Computed values

| Crystal | Space group | Functional | Remark | Polycrystalline transverse sound velocity [km s⁻¹] | Elastic Debye temperature θ_D [K] |
|---|---|---|---|---|---|
| LaPrLi2In10 | I4/mmm, No. 139 | MACE-MPA-0 (machine-learned potential) | - | 1.874 | 210.4 |
| MgZr3Co2 | P4/mmm, No. 123 | PBEsol | - | 2.395 | 305.4 |
| Nb4Mn6SiGe | P-3m1, No. 164 | PET-OMat-S (machine-learned potential) | - | 3.118 | 433.4 |
| Hf2CrN3 | I4/mmm, No. 139 | PBEsol | - | 3.591 | 538.2 |
| Pd3PtSn8 | Pm-3m, No. 221 | PET-MAD-S 1.6 (machine-learned potential) | - | 1.540 | 182.2 |
| Au2HgSiSTeSe2 | Cm, No. 8 | PBEsol | - | 1.071 | 123.6 |
| KRb5Au2Br4 | C2/m, No. 12 | PBEsol | - | 1.243 | 121.2 |
| Cr3Pt2Au3 | Cmmm, No. 65 | PET-OMat-S (machine-learned potential) | not the ground state | 1.799 | 238.2 |
| Zr2Rh12AlGa | I4/mmm | PET-OMAD-S (machine-learned potential) | - | 2.993 | 411.2 |
| Sr2Ca3Bi2O2 | P-4m2 | r2SCAN | - | 2.384 | 265.2 |
| Ta2CrWN2 | P4mm, No. 99 | r2SCAN | - | 3.605 | 525.3 |
| Ti8AgPdZn2 | I4/mmm, No. 139 | r2SCAN | - | 3.115 | 408.6 |